crystal	symmetry	system	theory	remark	ionization energy [eV]	experiment
wurtzite indium nitride	P63mc, hexagonal	(10-10) surface plane, t_film = 15.3 Å	GGA-PBEsol	-	5.2	-
MgO	Fm-3m	(110) surface, 15.0 Å film	GGA-PBE	-	4.7	MgO (Fm-3m): ionisation energy = 9.1 eV (UPS)
monoclinic CdBiS2Br	C2/m, monoclinic	(110) surface plane, t_film = 7.8 Å	HSE03	-	6.7	-
cubic LiMgAs	F-43m, cubic	(110) surface plane, t_film = 8.8 Å	GGA-PBE	-	4.5	-
BiIr2NbS8	-	neutral sulfur vacancy defect (site 5 of 8) in a sheet, cell size N_atoms = 36	PBE0	doubtful	6.6	-
orthorhombic ordered Sn0.5Ge0.5N	Ima2, orthorhombic	(010) surface plane, t_film = 7.7 Å	SCAN	-	4.9	-
monoclinic ordered Zr0.5Ti0.5O2	C2/m, monoclinic	(001) surface plane, t_film = 14.4 Å	LDA	-	6.3	-
BN (boron nitride)	-	(110)-cut slab, thickness ~9 Å, Al replacing the outermost B atoms	GGA-PBE	-	2.8	-